Computed values

LAK on r2SCAN geometries run on amorphous InGaZnO_x (In/Ga/Zn molar ratio 1/3/6), H atom (of a hydroxyl; nearest O at 0.981 and 1.69 Å; its O has Ga at 1.96 Å (which has 5 O), Zn at 2.11 Å (5 O)) at interstitial H (charge -1; as a hydroxyl; nearest metals Ga at 2.5 Å, Zn at 2.7 Å, Ga at 2.8 Å, Zn at 2.9 Å and In at 2.9 Å) (remark: such values missed their lab check, which had only other elements; a learned potential made the glass; metals trap two of the electrons, and in HSE06 such forms are almost never as stable as charge +1; includes a lasting rearrangement of the glass) finished: quadrupole coupling C_Q of ²H = 0.235 MHz, field-gradient asymmetry η = 0.04
LAK on r2SCAN geometries run on amorphous In-Ga-Zn oxide (In:Ga:Zn = 1:2:1), H atom (neighbours Ga at 1.65 Å (which has 3 O), In at 2.07 Å (5 O); nearest O at 2.84 and 2.84 Å) at interstitial H (charge -1; as H on metal; nearest metals Ga at 1.7 Å, In at 2.1 Å, Zn at 3.5 Å, Ga at 3.6 Å and Ga at 3.8 Å) (remark: such values missed their lab check, which had only other elements; a learned potential made the glass; usually not the lowest form at this charge; includes a lasting rearrangement of the glass) finished: quadrupole coupling C_Q of ²H = 0.085 MHz, field-gradient asymmetry η = 0.02
r2SCAN run on amorphous In-Ga oxide (In:Ga = 2:1), H atom (neighbours Ga at 1.77 Å (which has 4 O), Ga at 1.79 Å (4 O); nearest O at 2.60 and 2.70 Å) at an O vacancy holding one H (charge +1; as H on metal; the missing O was bonded to 1 In and 2 Ga; nearest metals Ga at 1.8 Å, Ga at 2.0 Å, In at 2.6 Å, In at 3.3 Å and In at 3.3 Å) (remark: such values missed their lab check, which had only other elements; a learned potential made the glass) finished: quadrupole coupling C_Q of ²H = 0.068 MHz, field-gradient asymmetry η = 0.09
HSE06 on r2SCAN geometries run on amorphous oxide of Ga and Zn in the atomic ratio 2:1, H atom (neighbours Ga at 1.55 Å (which has 3 O), Ga at 2.17 Å (4 O); nearest O at 2.42 and 2.63 Å) at an O vacancy with one H 3.4 Å away (charge +1; as H on metal; the missing O was bonded to 2 Ga and 1 Zn; the metals nearest to the vacant site are Ga at 1.7 Å, Ga at 2.0 Å, Zn at 2.1 Å, Ga at 3.3 Å and Zn at 3.4 Å) (remark: such values missed their lab check, which had only other elements; a learned potential made the glass) finished: quadrupole coupling C_Q of ²H = 0.074 MHz, field-gradient asymmetry η = 0.17
HSE06 on r2SCAN geometries run on amorphous oxide of Ga and Zn in the atomic ratio 1:2, H atom (neighbours Zn at 1.63 Å (which has 3 O), Zn at 1.90 Å (3 O); nearest O at 2.60 and 2.67 Å) at an O vacancy holding one H (charge -1; as H on metal; the missing O was bonded to 1 Ga and 3 Zn; nearest metals Zn at 1.8 Å, Zn at 1.9 Å, Ga at 2.3 Å, Zn at 2.4 Å and Zn at 3.3 Å) (remark: such values missed their lab check, which had only other elements; a learned potential made the glass; metals trap two of the electrons, and in HSE06 such forms are almost never as stable as charge +1; includes a lasting rearrangement of the glass) finished: quadrupole coupling C_Q of ²H = 0.063 MHz, field-gradient asymmetry η = 0.25
HSE06 on r2SCAN geometries run on amorphous oxide of In and Ga in the atomic ratio 1:2, H atom (of a hydroxyl; nearest O at 0.976 and 2.05 Å; its O has Ga at 1.92 Å (which has 4 O), In at 2.13 Å (6 O)) at interstitial H (charge +1; as a hydroxyl; nearest metals Ga at 2.5 Å, In at 2.6 Å, Ga at 2.7 Å, Ga at 2.8 Å and In at 3.2 Å) (remark: such values missed their lab check, which had only other elements; a learned potential made the glass) finished: quadrupole coupling C_Q of ²H = 0.262 MHz, field-gradient asymmetry η = 0.08
HSE06 on r2SCAN geometries run on amorphous In-Ga oxide (In:Ga = 1:5), H atom (neighbours Ga at 1.58 Å (which has 5 O), Ga at 2.08 Å (3 O); nearest O at 2.45 and 2.56 Å) at an O vacancy holding one H (charge -1; as H on metal; the missing O was bonded to 4 Ga; nearest metals Ga at 1.4 Å, Ga at 1.8 Å, Ga at 2.3 Å, Ga at 2.5 Å and Ga at 3.3 Å) (remark: such values missed their lab check, which had only other elements; a learned potential made the glass; it may ionize in a larger cell; metals trap two of the electrons, and in HSE06 such forms are almost never as stable as charge +1) finished: quadrupole coupling C_Q of ²H = 0.076 MHz, field-gradient asymmetry η = 0.14
HSE06 on r2SCAN geometries run on amorphous InGaZnO_x (In/Ga/Zn molar ratio 5/1/6), H atom (of a hydroxyl; nearest O at 0.971 and 2.31 Å; its O has Zn at 1.99 Å (which has 4 O), Zn at 1.99 Å (4 O), In at 2.49 Å (4 O)) at interstitial H (charge -1; as a hydroxyl; nearest metals Zn at 2.4 Å, Zn at 2.4 Å, In at 2.6 Å, In at 2.7 Å and Ga at 3.1 Å) (remark: such values missed their lab check, which had only other elements; a learned potential made the glass; it may ionize in a larger cell; metals trap two of the electrons, and in HSE06 such forms are almost never as stable as charge +1) finished: quadrupole coupling C_Q of ²H = 0.288 MHz, field-gradient asymmetry η = 0.07
HSE06 on r2SCAN geometries run on amorphous oxide of In and Zn in the atomic ratio 1:5, H atom (neighbours Zn at 1.69 Å (which has 3 O), Zn at 1.72 Å (3 O); nearest O at 2.46 and 2.69 Å; H at 1.53 Å) at two interstitial H from a split H2 (charge 0; as one H on metal and a hydroxyl; the metals nearest to either H are Zn at 1.7 Å, Zn at 1.7 Å, Zn at 2.3 Å, Zn at 2.4 Å and Zn at 2.6 Å) (remark: such values missed their lab check, which had only other elements; a learned potential made the glass; the sign means little, as η is near 1) finished: quadrupole coupling C_Q of ²H = -0.048 MHz, field-gradient asymmetry η = 0.93
r2SCAN run on amorphous oxide of In and Ga in the atomic ratio 1:1, H atom (neighbours Ga at 1.61 Å (which has 3 O), In at 2.14 Å (5 O); nearest O at 2.39 and 2.48 Å) at an O vacancy holding one H (charge -1; as H on metal; the missing O was bonded to 3 In and 1 Ga; nearest metals Ga at 1.9 Å, In at 2.4 Å, In at 2.6 Å, In at 2.7 Å and In at 3.1 Å) (remark: such values missed their lab check, which had only other elements; a learned potential made the glass; it may ionize in a larger cell; metals trap two of the electrons, and in HSE06 such forms are almost never as stable as charge +1; includes a lasting rearrangement of the glass) finished: quadrupole coupling C_Q of ²H = 0.062 MHz, field-gradient asymmetry η = 0.46
LAK on r2SCAN geometries run on amorphous oxide of In and Zn in the atomic ratio 1:2, H atom (neighbours Zn at 1.64 Å (which has 3 O), Zn at 1.73 Å (3 O); nearest O at 2.56 and 2.69 Å) at an O vacancy with one H 3.9 Å away (charge -1; as H on metal; the missing O was bonded to 1 In and 3 Zn; the metals nearest to the vacant site are In at 1.7 Å, Zn at 1.8 Å, In at 2.4 Å, In at 2.5 Å and Zn at 3.2 Å) (remark: such values missed their lab check, which had only other elements; a learned potential made the glass; it may ionize in a larger cell; metals trap two of the electrons, and in HSE06 such forms are almost never as stable as charge +1; includes a lasting rearrangement of the glass; the sign means little, as η is near 1) finished: quadrupole coupling C_Q of ²H = 0.045 MHz, field-gradient asymmetry η = 0.92
LAK on r2SCAN geometries run on amorphous In-Ga-Zn oxide (In:Ga:Zn = 4:1:1), H atom (of a hydroxyl; nearest O at 0.971 and 2.30 Å; its O has Ga at 1.93 Å (which has 5 O), In at 2.25 Å (6 O)) at interstitial H (charge +1; as a hydroxyl; nearest metals Ga at 2.3 Å, Ga at 2.6 Å, In at 2.7 Å, Zn at 3.2 Å and In at 3.2 Å) (remark: such values missed their lab check, which had only other elements; a learned potential made the glass) finished: quadrupole coupling C_Q of ²H = 0.283 MHz, field-gradient asymmetry η = 0.08
r2SCAN run on amorphous oxide of Ga and Zn in the atomic ratio 1:5, H atom (of a hydroxyl; nearest O at 0.968 and 3.02 Å; its O has Zn at 2.02 Å (which has 4 O), Zn at 2.10 Å (4 O), Zn at 2.10 Å (4 O)) at an O vacancy holding two H (charge +2; as one H on metal and a hydroxyl; the missing O was bonded to 1 Ga and 3 Zn; nearest metals Ga at 1.8 Å, Zn at 1.9 Å, Zn at 2.5 Å, Ga at 3.2 Å and Zn at 3.2 Å) (remark: such values missed their lab check, which had only other elements; a learned potential made the glass) finished: quadrupole coupling C_Q of ²H = 0.301 MHz, field-gradient asymmetry η = 0.02
LAK on r2SCAN geometries run on amorphous oxide of Ga and Zn in the atomic ratio 5:1, H atom (neighbours Ga at 1.71 Å (which has 5 O), Ga at 1.82 Å (4 O); nearest O at 2.40 and 2.58 Å) at an O vacancy holding two H (charge 0; as two H on metals; the missing O was bonded to 3 Ga; nearest metals Ga at 1.7 Å, Ga at 1.9 Å, Ga at 2.1 Å, Zn at 2.9 Å and Ga at 3.0 Å) (remark: such values missed their lab check, which had only other elements; a learned potential made the glass; the sign means little, as η is near 1) finished: quadrupole coupling C_Q of ²H = -0.038 MHz, field-gradient asymmetry η = 0.98
LAK on r2SCAN geometries run on amorphous InGaZnO4 of low density (5.53 g/cm³), H atom (of a hydroxyl; nearest O at 1.002 and 1.64 Å; its O has Ga at 1.95 Å (which has 4 O), Zn at 1.98 Å (4 O)) at interstitial H (charge +1; as a hydroxyl; nearest metals Ga at 2.3 Å, Zn at 2.3 Å, Zn at 2.7 Å, Ga at 2.8 Å and In at 3.0 Å) (remark: such values missed their lab check, which had only other elements; a learned potential made the glass) finished: quadrupole coupling C_Q of ²H = 0.186 MHz, field-gradient asymmetry η = 0.17
r2SCAN run on amorphous InGaZnO_x (In/Ga/Zn molar ratio 3/1/1), H atom (of a hydroxyl; nearest O at 0.982 and 1.91 Å; its O has Ga at 1.93 Å (which has 5 O), Ga at 2.11 Å (6 O), In at 2.62 Å (6 O)) at interstitial H (charge +1; as a hydroxyl; nearest metals Ga at 2.4 Å, In at 2.6 Å, Ga at 2.6 Å, In at 2.9 Å and In at 2.9 Å) (remark: such values missed their lab check, which had only other elements; a learned potential made the glass) finished: quadrupole coupling C_Q of ²H = 0.242 MHz, field-gradient asymmetry η = 0.04
r2SCAN run on amorphous In-Ga-Zn oxide (In:Ga:Zn = 2:3:1), H atom (neighbours Ga at 1.61 Å (which has 3 O), Zn at 2.03 Å (4 O); nearest O at 2.51 and 2.53 Å) at an O vacancy holding one H (charge +1; as H on metal; the missing O was bonded to 2 Ga and 1 Zn; nearest metals Ga at 1.7 Å, Ga at 1.7 Å, Zn at 2.6 Å, Ga at 3.5 Å and Zn at 3.5 Å) (remark: such values missed their lab check, which had only other elements; a learned potential made the glass; includes a lasting rearrangement of the glass) finished: quadrupole coupling C_Q of ²H = 0.066 MHz, field-gradient asymmetry η = 0.12
r2SCAN run on amorphous oxide of In and Zn in the atomic ratio 5:1, H atom (neighbours In at 1.85 Å (which has 4 O), In at 2.12 Å (5 O), In at 2.25 Å (5 O); nearest O at 2.56 and 2.58 Å) at an O vacancy holding two H (charge 0; as two H on metals; the missing O was bonded to 3 In; nearest metals In at 2.0 Å, In at 2.1 Å, In at 2.2 Å, In at 3.3 Å and Zn at 3.3 Å) (remark: such values missed their lab check, which had only other elements; a learned potential made the glass) finished: quadrupole coupling C_Q of ²H = 0.052 MHz, field-gradient asymmetry η = 0.38
LAK on r2SCAN geometries run on amorphous In2O3, H atom (of a hydroxyl; nearest O at 0.980 and 1.86 Å; its O has In at 2.22 Å (which has 5 O), In at 2.30 Å (6 O), In at 2.38 Å (6 O)) at interstitial H (charge +1; as a hydroxyl; nearest metals In at 2.4 Å, In at 2.6 Å, In at 2.7 Å, In at 2.9 Å and In at 3.0 Å) (remark: such values missed their lab check, which had only other elements; a learned potential made the glass) finished: quadrupole coupling C_Q of ²H = 0.250 MHz, field-gradient asymmetry η = 0.01
HSE06 on r2SCAN geometries run on amorphous InGaZnO_x (In/Ga/Zn molar ratio 5/1/3), H atom (neighbours In at 1.79 Å (which has 4 O), In at 2.08 Å (5 O); nearest O at 2.77 and 2.84 Å) at an O vacancy holding two H (charge +2; as one H on metal and a hydroxyl; the missing O was bonded to 2 In, 1 Ga and 1 Zn; nearest metals In at 2.2 Å, Zn at 2.2 Å, In at 2.3 Å, Ga at 2.3 Å and In at 3.4 Å) (remark: such values missed their lab check, which had only other elements; a learned potential made the glass) finished: quadrupole coupling C_Q of ²H = 0.063 MHz, field-gradient asymmetry η = 0.11
HSE06 on r2SCAN geometries run on amorphous InGaZnO_x (In/Ga/Zn molar ratio 2/1/3), H atom (of a hydroxyl; nearest O at 0.996 and 1.66 Å; its O has Zn at 1.94 Å (which has 4 O), Zn at 2.08 Å (4 O), Zn at 2.26 Å (5 O)) at interstitial H (charge -1; as a hydroxyl; nearest metals Zn at 2.3 Å, Zn at 2.3 Å, Zn at 2.5 Å, Zn at 2.6 Å and Zn at 2.8 Å) (remark: such values missed their lab check, which had only other elements; a learned potential made the glass; metals trap two of the electrons, and in HSE06 such forms are almost never as stable as charge +1; includes a lasting rearrangement of the glass) finished: quadrupole coupling C_Q of ²H = 0.205 MHz, field-gradient asymmetry η = 0.10
LAK on r2SCAN geometries run on amorphous In-Ga-Zn oxide (In:Ga:Zn = 3:1:2), H atom (of a hydroxyl; nearest O at 0.973 and 1.85 Å; its O has Ga at 1.89 Å (which has 5 O), In at 2.27 Å (5 O)) at interstitial H (charge -1; as a hydroxyl; nearest metals Ga at 2.4 Å, Ga at 2.5 Å, In at 2.6 Å, In at 2.7 Å and Zn at 3.2 Å) (remark: such values missed their lab check, which had only other elements; a learned potential made the glass; it may ionize in a larger cell; metals trap two of the electrons, and in HSE06 such forms are almost never as stable as charge +1) finished: quadrupole coupling C_Q of ²H = 0.261 MHz, field-gradient asymmetry η = 0.09